DFT results

compound & space group & case & method & remark & result \\
\hline
GeS$_2$ glass & - & reaction Ge-S + HBr → Ge-Br + H-S of one molecule with one Ge-S bond, min. found across such bonds & rev-vdW-DF2 on r2SCAN+rVV10 geometries & the same calculation in r2SCAN+rVV10 missed its lab check on reaction energies; a learned potential made the glass; the attacked bond doesn't fully break & reaction energy ΔE referenced to the isolated molecule and the bare glass, negative if favorable -1.02 eV \\
near-interfacial Cu_i defect in an a-Al$_2$O$_3$/a-InGaZnO$_4$ stack & - & d = 1.2 Å from interface 1 into a-InGaZnO$_4$, bonding: 4 O (q = +3), 3 O (q = +1) & TASK & one site in one model; not converged with the cell's size & effective electron correlation energy, U_eff, of the defect in charge state +2 1.87 eV \\
silicon & - & substitutional aluminum dopant adjacent to a substitutional aluminum dopant, spin state with total moment 0 μB for defect charge 0 and 1 μB for defect charge -1 & HSE06 & such values missed their lab check & emission FWHM at 0 K for electron capture in charge state 0 0.23 eV; emission FWHM at 0 K for hole capture in charge state -1 0.16 eV \\
bare Rh(111) surface & - & band of the antisymmetric C-H stretch of CH3 bonded to three Rh (2 modes per cell) at the reacting site after the step InMe3 → InMe2* + Me*, 1.0 nm² supercell & r2SCAN+rVV10 & such values missed their lab check in r2SCAN+rVV10; the product may have lower forms & lower end of the band's harmonic frequency range 2818 cm^-1; position of the band's highest-lying mode in the harmonic approximation 2834 cm^-1 \\
h-boron nitride & P6$_3$/mmc & magnesium substitutional on boron, at the measured lattice, charge 0, spin 1/2, about C1 symmetry, nucleus: B with 3 N at 1.39 to 1.47 Å, 3.02 Å from the atom with the most spin & r2SCAN on HSE06 geometries & in a test radical the isotropic part was over 25% off the all-electron value & a$_{iso}$(¹¹B) -8.04 MHz; dipolar hyperfine coupling T of ¹¹B (A∥ = a$_{iso}$ + 2T) 1.25 MHz \\
amorphous Ga-Zn oxide (Ga:Zn = 1:2) & - & O atom (neighbours Ga at 1.85 Å (which has 4 O), Ga at 1.92 Å (4 O), Zn at 1.96 Å (4 O); 2.76 Å from the defect) at an O vacancy (charge 0; the missing O was bonded to 2 Ga and 1 Zn; nearest metals Zn at 1.5 Å, Ga at 1.9 Å, Ga at 2.4 Å, Zn at 3.2 Å and Zn at 3.4 Å) & LAK ΔSCF on r2SCAN geometries & not checked against measurements; a learned potential made the glass & O 1s binding energy relative to the average for oxygen in the defect-free film 0.49 eV \\
θ-aluminum oxide & C2/m & lanthanum at an interstitial site, in the most stable geometry along its diffusion pathway & PBEsol & a rival form or path lies close; not checked against measurements & relaxation volume for q = +3, E$_F$ at the VBM 25.2 Å3; Ω$_{rel}$ for q = +3 with E$_F$ at the conduction-band minimum 46.7 Å3 \\
BAs (space group F-43m) doped with 5.7×10²⁰ cm⁻³ Sn occupying 1.56% of the B sublattice & - & without spin-orbit coupling, periodic arrangement of neutral dopant atoms, undoped bulk r2SCAN cell dimensions & HSE06 on r2SCAN geometries & not checked against measurements & scattering potential of the dopant for conduction electrons (product of cell volume and r.m.s. matrix element, wave vector change 0.66 Å⁻¹, 0.01 eV from the band edge) 5 eV Å³ \\